{"formula": "YPtZn3", "sg": "Cmcm, #63", "xc": "r2SCAN", "imaginary dielectric function ε_2 (interband only) at 0.5 eV": 110, "imaginary dielectric function ε_2 (interband only) at 0.75 eV": 49, "imaginary dielectric function ε_2 (interband only) at 1 eV": 29, "imaginary dielectric function ε_2 (interband only) at 1.25 eV": 22, "imaginary dielectric function ε_2 (interband only) at 1.5 eV": 17, "imaginary dielectric function ε_2 (interband only) at 2 eV": 9.5}